orthorhombic Mg2Zn (Ibam), (110) surface plane; the study of adsorption in HSE06+D4 (starting from r2SCAN's structures); energy change on chlorine adsorption using the HSE06 hybrid functional with Grimme's D4 dispersion -2.00 eV; adsorption energy E_ads of OH calculated using HSE06 with the D4 dispersion correction -1.59 eV; chlorine adsorption energy minus OH adsorption energy from HSE06 with the D4 dispersion correction -0.41 eV